Computed values

| formula | symmetry | case | functional | Si RMS thermal displacement per Cartesian direction at 298 K from PBEsol [angstrom] |
|---|---|---|---|---|
| NaFe<sub>2</sub>Al<sub>6</sub>Si<sub>3</sub> | P6/mmm | element: Si | PBEsol, harmonic | 0.086 |